DFT results

* YPbO2Cl (space group I4mm): r2SCAN meta-GGA total magnetic moment per atom 0.00 Bohr magnetons per atom
* Mg2P2Se6 (space group R-3): r2SCAN meta-GGA total magnetic moment per atom 0.00 Bohr magnetons per atom
* Nb2NF7 (space group C2/m): r²SCAN+D4 total magnetic moment per atom 0.00 Bohr magnetons per atom
* TiNb11CuSn3 (space group Pmm2): r2SCAN meta-GGA total magnetic moment per atom 0.00 Bohr magnetons per atom
* PbIrKH6 (space group P4/nmm): r2SCAN meta-GGA total magnetic moment per atom 0.00 Bohr magnetons per atom
* NaSbTeO6 (space group Pnn2): r2SCAN meta-GGA total magnetic moment per atom 0.00 Bohr magnetons per atom
* RbGaH4 (space group I41/amd): r2SCAN meta-GGA total magnetic moment per atom 0.00 Bohr magnetons per atom
* HgSrLi2 (space group Fm-3m): r2SCAN meta-GGA total magnetic moment per atom 0.19 Bohr magnetons per atom
* SnS (space group Pnma): HSE06+D3 total magnetic moment per atom 0.00 Bohr magnetons per atom
* LiAl (space group Pm-3m): DFT (PBEsol) total magnetic moment per atom 0.00 Bohr magnetons per atom
* SnMgBa (space group P4/nmm): r²SCAN+rVV10 total magnetic moment per atom 0.00 Bohr magnetons per atom
* Li2VWO6 (space group P1): r2SCAN meta-GGA total magnetic moment per atom 0.00 Bohr magnetons per atom
* Rh4Mg3As (space group P4/mmm): r2SCAN meta-GGA total magnetic moment per atom 0.00 Bohr magnetons per atom
* Cs2GeI3Br (space group Cmc21): r²SCAN+rVV10 total magnetic moment per atom 0.00 Bohr magnetons per atom
* Sr3Ge3H2 (space group C2/m): r²SCAN+rVV10 total magnetic moment per atom 0.00 Bohr magnetons per atom
* ReYLi2O6 (space group R3): r2SCAN meta-GGA total magnetic moment per atom 0.00 Bohr magnetons per atom
* In2Se3 (space group R3m): r²SCAN+rVV10 total magnetic moment per atom 0.00 Bohr magnetons per atom
* CdAgCsSe2 (space group P21/c): r²SCAN+rVV10 total magnetic moment per atom 0.00 Bohr magnetons per atom
* β-SbO2 (space group C2/c): r2SCAN meta-GGA total magnetic moment per atom 0.00 Bohr magnetons per atom
* Pd3K2O4 (space group Fmmm): r2SCAN meta-GGA total magnetic moment per atom 0.00 Bohr magnetons per atom
* Mg2Pt4Si (space group I4/mmm): r2SCAN meta-GGA total magnetic moment per atom 0.00 Bohr magnetons per atom
* Pd2CaKH4 (space group P4/mmm): r2SCAN meta-GGA total magnetic moment per atom 0.00 Bohr magnetons per atom
* AlGaGeO5 (space group C2/m): HSE06 hybrid DFT total magnetic moment per atom 0.00 Bohr magnetons per atom
* Rb2BeF6 (space group Fm-3m): r2SCAN meta-GGA total magnetic moment per atom 0.22 Bohr magnetons per atom
* Ir2Dy7Te2 (space group Imm2): r2SCAN meta-GGA (remark: 4f moments left out) total magnetic moment per atom 0.00 Bohr magnetons per atom
* Rh2CaGe2 (space group I4/mmm): r2SCAN meta-GGA total magnetic moment per atom 0.00 Bohr magnetons per atom
* Li3HgN (space group Pm-3m): r²SCAN+rVV10 total magnetic moment per atom 0.00 Bohr magnetons per atom
* TlScS2 (space group R-3m): r2SCAN meta-GGA total magnetic moment per atom 0.00 Bohr magnetons per atom
* SnAl6Ga4 (space group Immm): r2SCAN meta-GGA total magnetic moment per atom 0.00 Bohr magnetons per atom
* alpha-Cu2BaS2: r²SCAN+rVV10 total magnetic moment per atom 0.00 Bohr magnetons per atom
* BaBr2O6 (space group Cm): optB86b-vdW total magnetic moment per atom 0.00 Bohr magnetons per atom
* AgSbP2S6 (space group P21): r2SCAN meta-GGA total magnetic moment per atom 0.00 Bohr magnetons per atom